- bulk Ga2O3 (C2/m), etch reaction 1/2 Ga2O3(s) + 3 Hdmae(g) → Ga(dmae)3(g) + 1.5 H2O(g) (dmae = 2-dimethylaminoethoxide): rev-vdW-DF2//r2SCAN+rVV10 (remark: only r2SCAN+rVV10 has a lab check's verdict) ΔE_overall per atom removed 0.30 eV
- B on C's site with added H near the interface of SiO2 on the polar faces of 4H-SiC, 6.4 Å into the 4H-SiC from interface 1, the Si face, (0001), of 4H-SiC against SiO2: hybrid DFT (HSE06) (remark: one site in one model; this method missed its lab check) isotropic part of the 29Si hyperfine tensor at the atom with the largest spin, charge state -1 -86.5 MHz
- ceria (CeO2) (No. 225), Sc dopant on a Ce site (ScCe), charge state -1: DFT (r2SCAN) average Bader charge of 8 O atoms 2.3 Å from the defect center -1.22 e, average Bader charge of 7 Ce atoms 3.8 Å from the defect center 2.38 e
- amorphous InGaZnO_x (In/Ga/Zn molar ratio 1/3/2), H atom (neighbours Zn at 1.83 Å (which has 4 O), In at 1.97 Å (5 O); nearest O at 2.42 and 2.52 Å) at interstitial H (charge -1; as H on metal; nearest metals Zn at 1.8 Å, In at 2.0 Å, Zn at 2.6 Å, Ga at 2.8 Å and Ga at 2.9 Å): LAK on r2SCAN geometries (remark: such values missed their lab check, which had only other elements; a learned potential made the glass; usually not the lowest form at this charge) C_Q(²H) -0.026 MHz, electric field gradient asymmetry parameter 0.79
- trivalent Ge center back-bonded to two Ge atoms and one O atom near the Ge(001)/HfO2 interface, 0.4 Å into the Ge from interface 2, the lower (001) face of Ge against HfO2, total charge 0, reaction: among the atoms of Ge• + HF, a step that breaks Ge-O, O-Hf, O-Hf, O-Hf, Hf-O, Hf-O, Hf-O, O-Hf, O-Hf, O-Hf, O-H and Hf-F and forms Ge-F and Ge-H: HISS (remark: one path at one site in one model; the start was held apart, and is no minimum; may include a change elsewhere in the stack; the path dips below its start; not checked against measurements) IS energy referenced to the separated reactants, neutral dangling bond and gas-phase HF -0.67 eV
- a single Cu adatom at an A step (with a square microfacet) of Au(111): transition-state theory on RPBE with r2SCAN+rVV10's prefactor (remark: the same calculation in r2SCAN+rVV10 missed its lab check on barriers) k_terrace per path for hopping (T = 25 °C) 3.5e+10 s⁻¹, k_terrace per path for hopping (T = 100 °C) 8.2e+10 s⁻¹
- grain-boundary diffusion of Ag along the (10-12)[1-210] symmetric tilt boundary of hcp Ru: DFT (r2SCAN) (remark: this method missed its lab check) E_m(Ag_Ru–V_Ru) along [1-210] 2.66 eV, E_m(Ag_Ru–V_Ru) along [10-1-1] 3.33 eV
- Si2N2O in non-crystalline form, reaction Si-O + H2S → Si-SH + H-O of one molecule with one Si-O bond, representative scissile bond of 1.64 Å, attacked Si center bearing 1 O and 3 N, departing O 2-fold coordinated by Si with a bond angle of 114°: r2SCAN+rVV10 (remark: not checked against measurements; a learned potential made the glass; other bonds change too) pre-reaction complex (PRC) formation energy from the free gas molecule and the empty glass host 1.50 eV